Crystal, Symmetry, Theory, Result
radium hafnium oxide (Ra₃Hf₂O₇), I4/mmm, r2SCAN, average Bader charge of Ra 1.59 e; average Bader charge of Hf 2.66 e; average Bader charge of O -1.44 e
intermetallic Ni₅Pt₂Zn₂, P1̄, r2SCAN, average Bader charge of Ni 0.11 e; average Bader charge of Pt -0.72 e; average Bader charge of Zn 0.43 e
intermetallic Sc₂ZrRu₃, P3̄m1, r2SCAN, average Bader charge of Sc 1.50 e; average Bader charge of Zr 1.48 e; average Bader charge of Ru -1.49 e
YPd6In, P4/mmm, r2SCAN, average Bader charge of Y 1.73 e; average Bader charge of Pd -0.43 e; average Bader charge of In 0.83 e
barium strontium ruthenium oxide (BaSr₂RuO₆), P2₁/c, r2SCAN, average Bader charge of Ba 1.55 e; average Bader charge of Sr 1.62 e; average Bader charge of Ru 2.27 e; average Bader charge of O -1.18 e
intermetallic Rh₅BeGa₄, P4/mmm, r2SCAN, average Bader charge of Rh -0.85 e; average Bader charge of Be 1.51 e; average Bader charge of Ga 0.69 e
aluminum niobium bromide (AlNbBr₈), Cmcm, r2SCAN+rVV10, average Bader charge of Al 2.36 e; average Bader charge of Nb 2.11 e; average Bader charge of Br -0.56 e
AsBTa₄, P4/mcc, r2SCAN, average Bader charge of Ta 0.70 e; average Bader charge of B -1.53 e; average Bader charge of As -1.26 e